DFT results

## Au5RhSc6 [Cmmm]
r²SCAN results
second-order elastic constant C66: 26.8 GPa

## TaTi [P2_1/m]
r²SCAN results
second-order elastic constant C15: -0.5 GPa
second-order elastic constant C35: 7.4 GPa

## NiRh2Y3 [P-3m1]
r²SCAN results
second-order elastic constant C14: 3.9 GPa

## PRh2SnSr [P4/nmm]
r²SCAN results
second-order elastic constant C11: 149 GPa
second-order elastic constant C12: 79.1 GPa
second-order elastic constant C13: 110 GPa
second-order elastic constant C33: 187 GPa
second-order elastic constant C44: 56.4 GPa
second-order elastic constant C66: 34.0 GPa

## CoFe4 [C2/m]
r²SCAN results
second-order elastic constant C44: 73.6 GPa
second-order elastic constant C35: -9.1 GPa

## La5Mg2Ru3 [I2_13]
r²SCAN results
second-order elastic constant C12: 45.1 GPa
second-order elastic constant C44: 6.0 GPa

## Al3Ba2MgZn4 [P-4m2]
r²SCAN results
second-order elastic constant C12: 11.2 GPa

## IrO3Sr [R-3c]
r²SCAN results
second-order elastic constant C11: 305 GPa
second-order elastic constant C12: 172 GPa
second-order elastic constant C13: 136 GPa
second-order elastic constant C33: 239 GPa
second-order elastic constant C44: 73.2 GPa
second-order elastic constant C14: -13.1 GPa

## ZnMnAsO6 [P-31c]
r²SCAN+U results
second-order elastic constant C44: 33.2 GPa

## FeNiRhZn [F-43m]
r²SCAN results
remark: elastically unstable
second-order elastic constant C11: 163 GPa
second-order elastic constant C12: 198 GPa
second-order elastic constant C44: 116 GPa

## Co2PtTi [P4/mmm]
r²SCAN results
second-order elastic constant C11: 330 GPa
second-order elastic constant C12: 170 GPa
second-order elastic constant C13: 141 GPa
second-order elastic constant C33: 254 GPa
second-order elastic constant C44: 155 GPa
second-order elastic constant C66: 108 GPa

## F6O2Rh [P-1]
r²SCAN+rVV10 results
second-order elastic constant C14: 0.3 GPa
second-order elastic constant C15: 0.0 GPa